Calculated properties

1. otherwise H-covered Si(001)-2×1, band of the twist of SiH2 bonded to C and Cl (one mode per cell) at the reacting site after the step SiH2Cl2(g) → SiH2Cl* + Cl* (at the two atoms of one dimer (bare Si and bare C)), 2.4 nm² cell: DFT-PBEsol (remark: not checked against measurements; the product may have lower forms; rough, from few k-points) total in-plane IR intensity per cell (both components added) 91 km/mol